Simulation summary

| compound | space group | case | theory | remark | result | observed |
|---|---|---|---|---|---|---|
| GeAsSe | Pnna | +4.5% uniaxial strain along [100] | PBEsol+D3 | - | calculated band gap 1.26 eV | - |
| Mn3Al5 | Cmmm | - | PBEsol | - | longest Mn–neighbour distance in the first coordination sphere 2.753 Å | - |
| In1 N1 Sc1 Ti2 | P4/mmm, no. 123 | - | PET-OMat-S (machine-learned potential) | - | elastic tensor component C<sub>44</sub> 64.60 GPa; Poisson's ratio (Voigt–Reuss–Hill average) 0.284; v<sub>L</sub> (polycrystal) 6.175 km s⁻¹; polycrystalline shear wave velocity 3.394 km s⁻¹; Debye temperature from elastic constants 448.8 K | - |
| La1 Pd6 Sb1 | P4/mmm, no. 123 | - | r2SCAN | - | elastic tensor component C<sub>33</sub> 181.0 GPa; elastic tensor component C<sub>44</sub> 56.42 GPa; Poisson's ratio (Voigt–Reuss–Hill average) 0.356; v<sub>L</sub> (polycrystal) 4.253 km s⁻¹; polycrystalline shear wave velocity 2.013 km s⁻¹; Debye temperature from elastic constants 260.0 K | - |
| Y4Al3N7 | R3m | - | PBEsol | - | average volume per atom 11.7 Å3/atom | - |
| FeSi-type PtAl | - | -1.6% [001] uniaxial strain | PBEsol+SOC | - | density of states N(E) averaged over approximately E<sub>F</sub> ± 0.2 eV 0.196 states/eV per atom; strain-induced change in total energy 2.703 meV/atom; uniaxial stress (+ tensile, − compressive) -3.793 GPa | - |
| LuGe3 | Cmcm | - | r2SCAN+SOC | - | formation energy from the elements -0.41 eV atom⁻¹ | - |
| Co2O3 | Ia-3 | - | AM05 | doubtful: the gap is so narrow that the bands may be crossed or inverted | calculated band gap 0.13 eV | Co2O3 (phase not stated): band gap 1.8 eV (approximate value) |
| Mn3 Si1 Te4 | I-42m, no. 121 | - | PET-OMat-S (machine-learned potential) | not the ground state | average volume per atom 31.8 Å3/atom | - |
| Ca2 O6 Ru1 Sc1 | C2/m, no. 12 | - | SevenNet-0 (machine-learned potential) | - | average volume per atom 12.3 Å3/atom | - |
| Ge1 Sn1 Te3 | P-31m, no. 162 | - | LDA+SOC | - | density of states N(E) averaged over approximately E<sub>F</sub> ± 0.2 eV 0.411 states/eV per atom | - |
| Li4 O4 Ru1 | I4/m, no. 87 | - | r2SCAN | - | elastic tensor component C<sub>13</sub> 63.60 GPa; elastic tensor component C<sub>33</sub> 85.28 GPa; elastic tensor component C<sub>44</sub> 30.63 GPa; largest single-site spin moment (m<sub>max</sub>) 1.684 Bohr magnetons; Poisson's ratio (Voigt–Reuss–Hill average) 0.310; v<sub>L</sub> (polycrystal) 5.995 km s⁻¹ | - |
| Hf1 Nb1 Sn1 Ti1 | P4mm, no. 99 | under biaxial strain of +0.8% in the (001) plane | HISS | - | average volume per atom 19.5 Å3/atom | - |
| Hf2 S3 Te1 | C2/m, no. 12 | ε = +2% along [010], all other strain components zero | r2SCAN+D3(BJ) | - | nearest-neighbor distance averaged over all atoms 2.587 Å; smallest first-neighbour distance of hafnium 2.522 Å; longest Hf–neighbour distance in the first coordination sphere 2.566 Å | - |
| indium(III) chloride (InCl<sub>3</sub>) | - | two-dimensional structure, using the InBr<sub>3</sub> cell parameters | r2SCAN | doubtful | hole effective mass (harmonic mean over directions) 5.786 mₑ | - |
| Cs3 Nb1 O8 | I-42m, no. 121 | using the Rb<sub>3</sub>NbO<sub>8</sub> cell parameters | PBEsol | - | calculated lowest direct bandgap 3.149 eV | - |
| LaZnGa | P63/mmc | - | r2SCAN | - | formation energy from the elements -0.60 eV atom⁻¹ | - |
| Cl1 F6 K1 | R-3m, no. 166 | - | BLYP+D3 | - | B<sub>0</sub> 40 GPa | - |
| Ge1 Se2 Sn2 Te1 | Fmm2, no. 42 | - | PBEsol | - | lattice parameter a 5.930 Å; length of lattice vector b 17.84 Å; unit-cell parameter c 5.942 Å; crystal density 6.292 g/cm3; nearest-neighbor distance averaged over all atoms 2.850 Å | - |
| Co4PdRu3 | P-6m2 | - | MACE-MPA-0 (machine-learned potential) | not the ground state | formation energy from the elements 0.19 eV atom⁻¹ | - |
| Al1 Co2 Ge1 | Fm-3m, no. 225 | - | PBEsol | - | net magnetization 0.29 μB/atom | - |
| Ge2 H6 O2 S1 | Cmcm, no. 63 | - | r2SCAN+D3(BJ)-ATM | - | conduction-band effective mass 0.78 mₑ | - |
| InRhCo2C | P4/mmm | - | SevenNet-0 (machine-learned potential) | - | B<sub>0</sub> 218 GPa | - |
| Ti2Fe2Ir2SnAl | P-4m2 | -3% uniaxial strain along [110], other dimensions held | r2SCAN | - | density of states N(E) averaged over approximately E<sub>F</sub> ± 0.2 eV 0.271 states/eV per atom; degree of spin polarisation around E<sub>F</sub> 85.71 %; largest single-site spin moment (m<sub>max</sub>) 0.913 Bohr magnetons; strain-induced change in total energy 12.35 meV/atom; uniaxial stress (+ tensile, − compressive) -10.37 GPa | - |
| O6 Pd3 Zn1 | Cmmm, no. 65 | -1.5% [010] uniaxial strain | HSE06 | - | onset energy of strong light absorption (abs. coeff. 10/μm) 2.691 eV; optical reflectance for 589 nm light 28.86 %; 589 nm refractive index 3.293; extinction coefficient k at 589 nm 0.290; 193 nm refractive index 1.827; extinction coefficient k at 193 nm 1.320 | - |
| C10 Mn2 O10 Zn1 | P-1, no. 2 | - | TASK | - | hole effective mass (harmonic mean over directions) 4.712 mₑ | - |
| Zr2PtSiGe | I4/m | - | HSE06 | - | calculated band gap 0.00 eV | - |
| Ag2 Hf1 O6 W1 | Fm-3m, no. 225 | - | HSE06 | - | calculated band gap 3.09 eV | - |
| C1 N1 S2 Y4 | P2/m, no. 10 | under biaxial strain of +0.8% in the (001) plane | HSE06 | - | density of states N(E) averaged over approximately E<sub>F</sub> ± 0.2 eV 0.192 states/eV per atom; strain-induced change in total energy 1.769 meV/atom; average in-plane normal stress (+ tensile, − compressive) 1.986 GPa | - |
| As1 Ge1 La4 Te2 | P2/m, no. 10 | - | mBEEF | doubtful: it includes the strain energy of another functional's geometry | formation energy from the elements -1.61 eV atom⁻¹ | - |
| Ba3 Bi4 In2 | C2/m, no. 12 | +1.5% [001] uniaxial strain | PBEsol | - | average volume per atom 37.4 Å3/atom | - |
| C<sub>3</sub>H<sub>9</sub>ClSn | P2<sub>1</sub>/m, no. 11 | at p = 1 GPa | HSE06+D3 | - | longest H–neighbour distance in the first coordination sphere 1.087 Å; volumetric strain -9.676 % | - |